crystal  symmetry  functional  calculated bandgap [eV]
Mo2Al3B2  Cmmm  r²SCAN  0.00
RbMgAlS3  C222_1  HSE  4.25
FePtP6  Pn-3  r²SCAN  0.09
B5C2N5  P2/c  HSE  2.35